DFT results

Crystal, Symmetry, Functional, Result
alpha-PbO2-type GeO2, -, r²SCAN, Δa/a_0 in percent at a ΔV/V_0 of 1% 0.37; per cent change in b-axis length for a unit-cell volume change of 1 per cent 0.35; percent c-axis strain at 1% volumetric strain 0.28
Bi2O3, P-42_1c, r²SCAN, Δa/a_0 in percent at a ΔV/V_0 of 1% 0.33; percent c-axis strain at 1% volumetric strain 0.34
As4MgSn2Zn, I-4, r²SCAN+rVV10, Δa/a_0 in percent at a ΔV/V_0 of 1% 0.35; percent c-axis strain at 1% volumetric strain 0.31
O3Rh2, Pbcn, r²SCAN, Δa/a_0 in percent at a ΔV/V_0 of 1% 0.39; per cent change in b-axis length for a unit-cell volume change of 1 per cent 0.31; percent c-axis strain at 1% volumetric strain 0.30